Calculated properties

α-cristobalite SiO₂(101) with a single-silanol density of 4.9 nm⁻², band of the antisymmetric Al-Cl stretch of Cl bonded to Al (mixed with the Al-O stretch of OH bonded to Al and Si; one mode per cell) at the reacting site after the step O-SiMe3* + AlCl3 → O-AlCl2* + SiMe3Cl (earlier: SiMe3(NMe2) binds at O-H and loses NMe2 as HNMe2), in-plane cell area of 1.6 nm² by PBEsol (remark: such values missed their lab check in r2SCAN+rVV10; the product may have lower forms; less sure, as it couples to atoms that were held) → harmonic wavenumber 537 cm-1
(0001)-oriented β-Si₃N₄ with 6.0 NH₂ and 6.0 NH surface species per nm², band of the C-C stretch of C bonded to three C and Ru (mixed with the antisymmetric deformation of CH3 bonded to C; one mode per cell) at the reacting site after the step Ru(dmbd)(CO)3 → Ru(dmbd)(CO)2* + CO (dmbd = 2,3-dimethylbutadiene), in-plane cell area of 1.5 nm² by rev-vdW-DF2 (remark: such values missed their lab check in r2SCAN+rVV10; the product may have lower forms) → harmonic wavenumber 1475 cm-1